{"formula": "a free-standing (101) film of 5 cation layers cut from tetragonal (P42/nmc) ZrO2", "case": "indexed on a 3.6 × 3.6 × 5.2 Å cell, at -3% biaxial strain, bare", "xc": "LDA on r²SCAN+rVV10 geometries", "remark": "not checked against measurements", "surface energy (mean of both faces, relative to the equally strained crystal) [J/m²]": 1.08, "total energy referenced to the zero-strain bulk monoclinic phase (space group P21/c) [meV per cation]": 383.8, "energy of the bulk counterpart under the same strain above the strain-free bulk P21/c phase [meV per cation]": 94.9, "abs. face-to-face vacuum-level offset [eV]": 0.01}
{"formula": "a free-standing (110) film of 6 cation layers cut from tetragonal (P42/nmc) HfO2", "case": "indexed on a 3.6 × 3.6 × 5.2 Å cell, with 4 H2O taken up on each face per 26 Å² cell", "xc": "HSE06 on r²SCAN+rVV10 geometries", "remark": "the same calculation in r2SCAN+rVV10 missed its lab check", "surface energy (mean of both faces, relative to the crystal and free H2O at 0 K) [J/m²]": -0.81}